Q: What does DFT-r2SCAN give for F_i in amorphous InGaZnO₄ generated with a cooling rate of 270 K/ps (charge -1, as a fluoride ion, with F bonded to Zn at 2.05 Å, Ga at 2.16 Å, In at 2.25 Å) (remark: a learned potential made the glass)?
A: The ω_max of the defect (harmonic, host fixed) is 354 cm-1 and the net Bader charge of that fluorine atom is -0.81 e.

Task: estimate the DFT-r2SCAN result for a single Cl-for-O substitution in an amorphous oxide with cation composition In:Ga:Zn = 1:1:2 (charge +1, as a chloride ion, with Cl bonded to In at 2.51 Å, In at 2.57 Å) (remark: a learned potential made the glass).
Answer: ω_max of the defect (harmonic, host fixed) 264 cm-1 and net Bader charge of that chlorine atom -0.63 e

Task: estimate the DFT-r2SCAN result for F on O's site in amorphous Ga2O3 (charge +1, as a fluoride ion, with F bonded to Ga at 1.89 Å, Ga at 2.07 Å, Ga at 2.34 Å) (remark: a learned potential made the glass; a lower form of another sort isn't counted).
Answer: ω_max of the defect (harmonic, host fixed) 484 cm-1 and net Bader charge of that fluorine atom -0.80 e

Task: estimate the DFT-r2SCAN result for O-site N in amorphous In-Ga mixed oxide ([In]:[Ga] = 2:1) (charge -1, as a nitride ion, with N bonded to Ga at 1.85 Å, Ga at 2.00 Å, In at 2.12 Å, In at 2.13 Å) (remark: a learned potential made the glass).
Answer: ω_max of the defect (harmonic, host fixed) 728 cm-1 and net Bader charge of that nitrogen atom -1.62 e

Q: What does DFT-r2SCAN give for F interstitial in amorphous In-Ga-O (In:Ga = 3:1) (net charge -1, twofold-coordinated fluoride, Ga–F = 1.86 Å, In–F = 2.55 Å) (remark: a learned potential made the glass)?
A: The ω_max of the defect (harmonic, host fixed) is 467 cm-1 and the net Bader charge of that fluorine atom is -0.80 e.

Q: What does DFT-r2SCAN give for F on O's site in amorphous In-Zn oxide (In:Zn = 1:1) (charge -1, as a fluoride ion, with two electrons trapped near it, with F bonded to Zn at 2.05 Å, Zn at 2.08 Å, In at 2.11 Å) (remark: a learned potential made the glass; in a larger cell the conduction band may take its electrons)?
A: The ω_max of the defect (harmonic, host fixed) is 391 cm-1 and the net Bader charge of that fluorine atom is -0.79 e.

Q: What does DFT-r2SCAN give for interstitial O in amorphous In2O3 (charge -2, as an oxide ion, with O bonded to In at 2.10 Å, In at 2.12 Å, In at 2.18 Å) (remark: a learned potential made the glass)?
A: The ω_max of the defect (harmonic, host fixed) is 536 cm-1 and the net Bader charge of that oxygen atom is -1.27 e.

Task: estimate the DFT-r2SCAN result for interstitial fluorine in amorphous indium gallium zinc oxide (In:Ga:Zn = 4:1:1) (net charge -1, twofold-coordinated fluoride, Zn–F = 2.00 Å, Ga–F = 2.04 Å) (remark: a learned potential made the glass).
Answer: ω_max of the defect (harmonic, host fixed) 384 cm-1 and net Bader charge of that fluorine atom -0.82 e

Q: What does DFT-r2SCAN give for O-site Cl in amorphous In-Ga mixed oxide ([In]:[Ga] = 1:2) (charge +1, as a chloride ion, with Cl bonded to Ga at 2.19 Å, Ga at 2.34 Å) (remark: a learned potential made the glass)?
A: The ω_max of the defect (harmonic, host fixed) is 377 cm-1 and the net Bader charge of that chlorine atom is -0.63 e.

Task: estimate the DFT-r2SCAN result for interstitial O in amorphous In-Ga-Zn oxide (In:Ga:Zn = 2:1:1) (charge -2, as an oxide ion, with O bonded to Ga at 1.87 Å, Zn at 1.98 Å, Zn at 2.00 Å, In at 2.19 Å) (remark: a learned potential made the glass).
Answer: ω_max of the defect (harmonic, host fixed) 591 cm-1 and net Bader charge of that oxygen atom -1.30 e

Task: estimate the DFT-r2SCAN result for O-site N in amorphous Ga-Zn mixed oxide ([Ga]:[Zn] = 2:1) (charge -1, as a nitride ion, with N bonded to Ga at 1.88 Å, Ga at 1.91 Å, Ga at 1.92 Å, Zn at 1.98 Å) (remark: a learned potential made the glass).
Answer: ω_max of the defect (harmonic, host fixed) 751 cm-1 and net Bader charge of that nitrogen atom -1.64 e

Q: What does DFT-r2SCAN give for F on O's site in amorphous In-Ga oxide (In:Ga = 1:5) (charge +1, as a fluoride ion, with F bonded to Ga at 1.97 Å, Ga at 2.08 Å) (remark: a learned potential made the glass)?
A: The ω_max of the defect (harmonic, host fixed) is 371 cm-1 and the net Bader charge of that fluorine atom is -0.80 e.

Task: estimate the DFT-r2SCAN result for O interstitial in amorphous In-Ga-O (In:Ga = 1:1) (charge -2, as an oxide ion, with O bonded to Ga at 1.93 Å, Ga at 2.03 Å, In at 2.17 Å, In at 2.32 Å) (remark: a learned potential made the glass).
Answer: ω_max of the defect (harmonic, host fixed) 528 cm-1 and net Bader charge of that oxygen atom -1.31 e

Task: estimate the DFT-r2SCAN result for O-site F in amorphous Ga-Zn mixed oxide ([Ga]:[Zn] = 1:5) (charge -1, as a fluoride ion, with two electrons trapped near it, with F bonded to Zn at 1.98 Å, Zn at 2.05 Å) (remark: a learned potential made the glass; in a larger cell the conduction band may take its electrons).
Answer: ω_max of the defect (harmonic, host fixed) 363 cm-1 and net Bader charge of that fluorine atom -0.80 e

Task: estimate the DFT-r2SCAN result for F interstitial in amorphous In-Zn-O (In:Zn = 1:2) (charge -1, as a fluoride ion, with F bonded to In at 2.23 Å, Zn at 2.32 Å, In at 2.53 Å, In at 2.56 Å) (remark: a learned potential made the glass).
Answer: ω_max of the defect (harmonic, host fixed) 327 cm-1 and net Bader charge of that fluorine atom -0.82 e

Q: What does DFT-r2SCAN give for interstitial O in amorphous In-Ga-Zn oxide (In:Ga:Zn = 1:3:6) (charge -2, as an oxide ion, with O bonded to Ga at 1.85 Å, Ga at 1.88 Å, Zn at 1.96 Å) (remark: a learned potential made the glass)?
A: The ω_max of the defect (harmonic, host fixed) is 686 cm-1 and the net Bader charge of that oxygen atom is -1.32 e.